Computed values

Within PET-OMAD-S (machine-learned potential), MgZrN2 (magnesium zirconium nitride) in R-3m is found to have a K0 of 186 GPa.

intermetallic TaTiRu6 in P4/mmm was studied in GGA-PBEsol, where its K0 equals 289 GPa.

KCaYF6 (potassium calcium yttrium fluoride) in P-6 was studied in GGA-PBEsol, where its K0 equals 78 GPa.

Within HSE, intermetallic Sc4Au6CuAg in I4mm is found to have a K0 of 119 GPa.

RaGa2H6 in R3m was studied in PET-MAD-S 1.6 (machine-learned potential), where its K0 equals 16 GPa.

Rb4RuO4 (rubidium ruthenium oxide) in C2/m was studied in GGA-PBEsol, where its K0 equals 29 GPa.

ZnCN2 in I-4m2 was studied in PET-OMat-S (machine-learned potential), where its K0 equals 81 GPa.

TaNiP in P63/mmc was studied in GGA-PBEsol, where its K0 equals 243 GPa.